DFT results

When W2V2SSe7 (P3m1) is calculated with rev-vdW-DF2, the magnetic moment is 0.13 μB per atom. When trigonal Hf5NbAl2C4 (P3m1) is calculated with PET-OMAD-S (machine-learned potential), the Voigt–Reuss–Hill shear modulus is 108.3 GPa, the polycrystalline Young's modulus (Hill) is 262.6 GPa, the elastic modulus C11 is 302.9 GPa, the elastic modulus C12 is 83.29 GPa, the elastic modulus C13 is 85.37 GPa and the elastic modulus C33 is 259.1 GPa. When orthorhombic LaZn2GaAl (Imm2) is calculated with GGA-PBEsol, the density of states within about 0.2 eV of the Fermi energy is 0.291 states/eV per atom. When CaSi2O5 (C2/c) (on the lattice of CaGe2O5) is calculated with AK13 (remark: doubtful), the hole effective mass (harmonic mean over directions) is 3.280 m_e. We ran HSE on InGaAl5P7 (R3m) (+2% biaxial strain in the (0001) plane) and found that its calculated VBM–CBM gap is 1.97 eV. When trigonal ordered Sr0.5Ca0.5O (P-3m1) is calculated with GGA-PBEsol, the ε(0) is 14.8. We ran r²SCAN on NbPt3 (Pmmn) (-0.5% biaxial strain in the (100) plane) and found that its distance from platinum to the furthest atom in its first coordination sphere is 2.833 Å and its out-of-plane strain normal to (100) is 0.430 %. When monoclinic SnTiSe4 (C2/m) is calculated with r2SCAN+rVV10, the heat of formation is -0.81 eV atom⁻¹. When NbMoCo4 (F-43m) is calculated with MACE-MPA-0 (machine-learned potential), the v_L (polycrystal) is 5.655 km/s, the v_t (polycrystal) is 2.686 km/s and the θ_D from elastic constants is 388.7 K. We ran LDA on MnGe (Pm-3m) and found that its volume per atom is 11.8 Å^3/atom. When monoclinic Rb2PuO2Cl4 (C2/m) ((001) in-plane biaxial strain of +1.6%) is calculated with HSE, the calculated VBM–CBM gap is 2.87 eV. We ran r²SCAN on monoclinic Sr6AsP2At3 (C2/m) (uniaxial strain ε = -2% along [100]) (remark: doubtful) and found that its electron effective mass m* is 0.45 m_e. When rhombohedral Ga2AlB2P5 (R3m) (uniaxial strain ε = -1% along [0001]) is calculated with HSE, the calculated minimum direct band gap is 1.609 eV. We ran vdW-DF on scheelite strontium tungsten oxide (sheared by +4.5% between the [001] and [100] axes) and found that its electron effective mass m* is 2.57 m_e. We ran PBEsol+DMFT on orthorhombic Cr3Au5 (Cmmm) (under 2 GPa) (remark: not the ground state) and found that its largest persistent d-electron local moment in the paramagnet is 4.406 μ_B and its largest equal-time local magnetic moment of any d shell is 4.479 μ_B. When tetragonal Pd5Ag2As (I4/mmm) ((110) in-plane biaxial strain of -0.75%) is calculated with GGA-PBEsol, the volume per atom is 15.1 Å^3/atom.